crystal, system, theory, remark, result
"P-doped GaN (P63mc, 2.78% of N sites substituted, 1.2×10²¹ cm⁻³)", "non-SOC calculation, ordered array of neutral impurities, host at its undoped r2SCAN lattice constants", HSE06 on r²SCAN geometries, not checked against measurements, "conduction band velocity normalized to the undoped band's at the level one electron per dopant would reach (corrected for the dopant array's band folding) 0.99; retained spectral weight (unfolded conduction band, at the level for 1 electron/dopant) 95 %; projection of the conduction band onto P atoms at the Fermi energy for one electron per dopant atom 0.8 %; site-projected conduction-band weight (replaced atom, before doping, at the level reached with one electron per dopant) 1.8 %"
2H-MoS2 (P63/mmc) with W on 4.17% of the Mo sites (7.7×10²⁰ cm⁻³), "bulk layered crystal, periodic array of neutral dopants, at the undoped r2SCAN+rVV10 lattice, no spin-orbit coupling", r²SCAN on r²SCAN+rVV10 geometries, not checked against measurements, "conduction band velocity normalized to the undoped band's at the level one electron per dopant would reach (corrected for the dopant array's band folding) 1.01; retained spectral weight (unfolded conduction band, at the level for 1 electron/dopant) 99 %; projection of the conduction band onto W atoms at the Fermi energy for one electron per dopant atom 2.0 %; site-projected conduction-band weight (replaced atom, before doping, at the level reached with one electron per dopant) 2.9 %"
F-43m phase of GaP with Be-for-Ga substitution at 6.25% of the Ga positions (doping level 1.5×10²¹ cm⁻³), "non-SOC calculation, ordered array of neutral impurities, host at its undoped r2SCAN lattice constants", LAK on r²SCAN geometries, not checked against measurements, folding-corrected band slope dE/dk at the Fermi surface relative to the undoped band's 0.98; Bloch character of the unfolded band at the Fermi energy 97 %; fraction of the band's weight on beryllium at the Fermi surface 1.7 %; contribution of the replaced host atom to the band at the Fermi surface before doping 1.7 %
Ta_Ge-doped rutile-type GeO2 (P42/mnm) at 6.25% Ge-site occupancy (2.2×10^21 cm^-3), "non-SOC calculation, ordered array of neutral impurities, host at its undoped r2SCAN lattice constants", r²SCAN, "not checked against measurements; dopant states pin the Fermi level, so the carrier count is an estimate", "conduction band velocity normalized to the undoped band's at the level one electron per dopant would reach (corrected for the dopant array's band folding) 0.98; retained spectral weight (unfolded conduction band, at the level for 1 electron/dopant) 90 %; projection of the conduction band onto Ta atoms at the Fermi energy for one electron per dopant atom 2.0 %; site-projected conduction-band weight (replaced atom, before doping, at the level reached with one electron per dopant) 3.3 %"